Computed values

- Mg$_2$PN$_3$ in Cmc2$_1$, (100) plane strained biaxially by +2%: r²SCAN maximum first-shell Mg–neighbour separation r$_{max}$ 2.148 Å, out-of-plane strain normal to (100) -1.232 %
- NiMg$_2$O$_3$ in Immm: HSE maximum first-shell Mg–neighbour separation r$_{max}$ 2.096 Å
- Ga$_2$AuPt$_3$Mg$_4$ in C2, (001) plane strained biaxially by +1%: r²SCAN maximum first-shell Mg–neighbour separation r$_{max}$ 3.303 Å, out-of-plane strain normal to (001) -0.956 %
- Ir$_3$Mg in Imm2, (001) plane strained biaxially by -2.25%: r²SCAN maximum first-shell Mg–neighbour separation r$_{max}$ 2.831 Å, out-of-plane strain normal to (001) 1.807 %
- ZnMgO$_2$ in Pmn2$_1$: r²SCAN maximum first-shell Mg–neighbour separation r$_{max}$ 1.987 Å
- KMgCuS2 in P2/c, at 3 GPa: r²SCAN maximum first-shell Mg–neighbour separation r$_{max}$ 2.441 Å, volumetric strain -10.39 %
- ZnMg$_2$O$_3$ in Immm, uniaxially strained by +0.8% along [001]: r²SCAN maximum first-shell Mg–neighbour separation r$_{max}$ 2.115 Å, mean transverse normal strain -0.175 %
- HgCd$_2$MgS$_4$ in Pm, uniaxially strained by +2.4% along [001]: r²SCAN maximum first-shell Mg–neighbour separation r$_{max}$ 2.475 Å, mean transverse normal strain -0.855 %
- Mg$_2$BaO$_3$ in Immm, (010) plane strained biaxially by -2.25%: GGA-PBEsol maximum first-shell Mg–neighbour separation r$_{max}$ 2.139 Å, out-of-plane strain normal to (010) 1.715 %
- SnMgP$_2$O$_8$ in C2/m, (100) plane strained biaxially by -1%: r²SCAN maximum first-shell Mg–neighbour separation r$_{max}$ 2.178 Å, out-of-plane strain normal to (100) 0.644 %
- Mg$_2$BrI$_3$ in Pm, uniaxially strained by -3% along [010]: HSE06+D3 maximum first-shell Mg–neighbour separation r$_{max}$ 2.933 Å, mean transverse normal strain 0.683 %
- Cd$_3$Mg$_2$Se$_2$Te$_3$ in Imm2, under 8 GPa pressure: r²SCAN maximum first-shell Mg–neighbour separation r$_{max}$ 2.654 Å, volumetric strain -12.93 %